| compound | case | functional | remark | result |
|---|---|---|---|---|
| amorphous InGaZnO4 of low density (5.53 g/cm³) | O atom (bonded to 1 In, 1 Ga and 2 Zn at 1.84 to 2.34 Å), defect-free, quenched sample 2 | HSE06 on r²SCAN geometries | such values missed their lab check; a learned potential made the glass | ¹⁷O QCC (C_Q) 3.77 MHz |
| amorphous InGaZnO_x (In/Ga/Zn molar ratio 1/1/2) | O atom (bonded to 2 Ga and 1 Zn; 2.77 Å from the defect) at interstitial H (charge -1; as H on metal; nearest metals Zn at 1.6 Å, Zn at 1.9 Å, Zn at 2.6 Å, Ga at 2.8 Å and Zn at 3.2 Å) | LAK on r²SCAN geometries | such values missed their lab check; a learned potential made the glass; usually not the lowest form at this charge | ¹⁷O QCC (C_Q) -4.15 MHz |
| amorphous In-Ga-Zn oxide (In:Ga:Zn = 2:1:1) | O atom (bonded to 2 In and 1 Ga; 2.68 Å from the defect) at interstitial H (charge -1; as H on metal; nearest metals Zn at 1.6 Å, In at 2.0 Å, In at 2.4 Å, Zn at 2.8 Å and Ga at 3.7 Å) | LAK on r²SCAN geometries | such values missed their lab check; a learned potential made the glass; usually not the lowest form at this charge; includes a lasting rearrangement of the glass | ¹⁷O QCC (C_Q) 5.03 MHz |
| amorphous InGaZnO_x (In/Ga/Zn molar ratio 1/3/2) | O atom (bonded to 2 Ga and 1 Zn; 3.84 Å from the defect) at interstitial H (charge -1; as H on metal; nearest metals Zn at 1.8 Å, In at 1.8 Å, Ga at 2.6 Å, Zn at 2.9 Å and Zn at 3.0 Å) | HSE06 on r²SCAN geometries | such values missed their lab check; a learned potential made the glass; usually not the lowest form at this charge | ¹⁷O QCC (C_Q) 5.71 MHz |
| amorphous In-Ga oxide (In:Ga = 3:1) | O atom (bonded to 3 In; 3.64 Å from the defect) at an O vacancy (charge +2; the missing O was bonded to 3 In and 1 Ga; nearest metals In at 2.2 Å, Ga at 2.3 Å, In at 2.3 Å, In at 2.8 Å and Ga at 3.1 Å) | r2SCAN | such values missed their lab check; a learned potential made the glass | ¹⁷O QCC (C_Q) 3.10 MHz; quadrupolar asymmetry 0.23 |
| glassy In2O3 | O atom (bonded to 4 In; 3.92 Å from the defect) at interstitial H (charge -1; as H on metal; nearest metals In at 1.8 Å, In at 2.0 Å, In at 2.2 Å, In at 3.0 Å and In at 3.4 Å) | r2SCAN | such values missed their lab check; a learned potential made the glass; usually not the lowest form at this charge; includes a lasting rearrangement of the glass | ¹⁷O QCC (C_Q) -2.82 MHz; quadrupolar asymmetry 0.62 |
| amorphous InGaZnO_x (In/Ga/Zn molar ratio 5/1/6) | O atom (bonded to 4 Zn at 1.95 to 2.03 Å), undefected host, quenched structure no. 1 | r²SCAN with semicore states | such values missed their lab check; a learned potential made the glass | ¹⁷O QCC (C_Q) -3.78 MHz |
| amorphous InGaZnO_x (In/Ga/Zn molar ratio 3/1/1) | O atom (bonded to 4 In; 3.28 Å from the defect) at an O vacancy holding one H (charge -1; as H on metal; the missing O was bonded to 3 In; nearest metals In at 1.8 Å, In at 2.0 Å, In at 2.5 Å, Zn at 2.6 Å and In at 3.6 Å) | LAK on r²SCAN geometries | such values missed their lab check; a learned potential made the glass; metals trap two of the electrons, and in HSE06 such forms are almost never as stable as charge +1 | ¹⁷O QCC (C_Q) -1.99 MHz |
| amorphous In-Zn oxide (In:Zn = 5:1) | O atom (bonded to 4 In; 3.04 Å from the defect) at an O vacancy holding two H (charge +2; as one H on metal and a hydroxyl; the missing O was bonded to 3 In; nearest metals In at 2.1 Å, In at 2.1 Å, In at 2.3 Å, In at 3.4 Å and In at 3.6 Å) | LAK on r²SCAN geometries | such values missed their lab check; a learned potential made the glass; includes a lasting rearrangement of the glass | ¹⁷O QCC (C_Q) -1.21 MHz |
| amorphous InGaZnO_x (In/Ga/Zn molar ratio 1/2/1) | O atom (neighbours Ga at 1.93 Å (which has 4 O), Ga at 2.02 Å (4 O), Zn at 2.07 Å (5 O), In at 2.30 Å (5 O); 2.9 Å from the defect) at an O vacancy (charge +2; the missing O was bonded to 2 Ga and 1 Zn; nearest metals Zn at 2.2 Å, Ga at 2.3 Å, Ga at 2.6 Å, Zn at 3.3 Å and Zn at 3.5 Å) | HSE06 on r²SCAN geometries | such values missed their lab check; a learned potential made the glass | ¹⁷O QCC (C_Q) 3.55 MHz; quadrupolar asymmetry 0.40 |
| amorphous InGaZnO_x (In/Ga/Zn molar ratio 4/2/3) | O atom (bonded to 2 In, 1 Ga and 1 Zn; 2.92 Å from the defect) at an O vacancy holding one H (charge +1; as H on metal; the missing O was bonded to 1 In, 1 Ga and 1 Zn; nearest metals Ga at 1.9 Å, Zn at 2.3 Å, In at 2.6 Å, Zn at 3.0 Å and In at 3.5 Å) | LAK on r²SCAN geometries | such values missed their lab check; a learned potential made the glass; the sign means little, as η is near 1 | ¹⁷O QCC (C_Q) -1.78 MHz |
| amorphous indium-zinc oxide (1:1 In:Zn) | O atom (bonded to 3 In and 1 Zn at 2.12 to 2.32 Å), undefected host, quenched structure no. 4 | LAK on r²SCAN geometries | such values missed their lab check; a learned potential made the glass | ¹⁷O QCC (C_Q) 2.79 MHz |